First-principles data

crystal; symmetry; system; theory; remark; result; experiment
PdS2Cl6; P-1; -; r²SCAN+rVV10; doubtful: it includes the strain energy of another functional's geometry; formation enthalpy -0.48 eV/atom; -
RbK2Cu3P2; R-3m; -; GGA-PBEsol; doubtful; electron band mass 0.39 m0; -
K2MnCl4Br2; I4/mmm; uniaxial [001] strain of +2.4%, laterally clamped; WC; -; max. atomic spin moment m_s 2.941 μ_B; -
InB4N5; Imm2; -; DFT-LDA; -; formation enthalpy -0.93 eV/atom; -
HfPdPb; F-43m; -; DFT-LDA; -; B_0 137 GPa; -
Rb2Al2BiAsH2; Pm; ε_[010] = -1.6%, uniaxial; GGA-PBEsol; -; "energy relative to the unstrained structure 1.146 meV per atom; stress along the uniaxial loading direction (positive for tension) -0.874 GPa"; -
CIN; Pmmn; -; PET-OMat-S+D3(BJ) (machine-learned potential); -; atomic volume 25.8 Å³/atom; -
Te; Pm-3m; -; HSE; -; theoretical band-gap energy 0.00 eV; Te (hexagonal, P3121): band gap = 0.33 eV